First-principles data

Calculations on V_O–H complex near the a-Al2O3/a-SiO2 interface (at a depth of 0.5 Å in amorphous SiO2 from interface 1) with TASK (remark: one site in one model; the passivant doesn't stay bonded at the defect; includes a wider rearrangement of the stack; an unsure charge correction; its depth differs with its charge; the same calculation in HSE06 missed its lab check) yield a (+3/+1) charge transition level above the VBM of amorphous Al2O3 of 1.14 eV.